LDA run on Hf₃S₃Se₂Te (space group Cm), free-standing 2D crystal, 2 layers (remark: doubtful) finished: ionisation energy = 5.29 eV
HISS run on Sr₄SbBr₅ (010) surface (space group C2/m), 4.6 Å film finished: ionisation energy = 4.60 eV
r²SCAN run on calcium tungstate (010) surface (space group P2/c), 11.5 Å film finished: ionisation energy = 7.73 eV
PBEsol run on ordered Hg₀.₇₅Zn₀.₂₅Te (space group Pc) finished: cell volume per atom = 32.8 A^3/atom
r²SCAN run on ReCs₂FBr₅ (100) surface (space group I4mm), 3.7 Å film (remark: not the ground state) finished: calculated band-gap energy = 1.87 eV
LDA run on Ga₄₀Mo₈Ge (space group R3̄), neutral Bᵢ defect, 49-atom cell finished: calculated occupied-unoccupied gap = 0.000 eV
mBEEF run on rubidium hexachlorotellurate (space group I4/m) (remark: doubtful: it includes the strain energy of another functional's geometry) finished: ΔEf = -1.51 eV/atom [experimental value: Rb2TeCl6 (Fm-3m): formation enthalpy -1237 kJ/mol, or -1.425 eV/atom (single crystal, 298 K)]
LDA run on Ni₁₃V₂ (100) surface (space group P1̄), 8.5 Å film finished: workfunction = 4.85 eV
r²SCAN run on La5AgS8 (space group I-4), neutral S vacancy (site 2 of 2), 28-atom cell finished: average outward displacement of the defect's nearest neighbors = -0.234 Å, maximum host-atom displacement = 2.236 Å
vdW-DF2 run on CuPt₃ (110) surface (space group P4/mmm), 7.7 Å film finished: workfunction = 5.78 eV
HSE06 run on HfTiCr4 (space group F-43m), neutral Hf-on-Ti antisite, 24-atom cell, from the pure elements (remark: doubtful: it includes the strain energy of another functional's geometry) finished: defect formation energy = 0.15 eV
PBEsol run on lead zirconate (space group R3̄) (remark: doubtful: it relaxed to a cell whose proportions differ from the given one's by over 8%) finished: me* = 0.95 m₀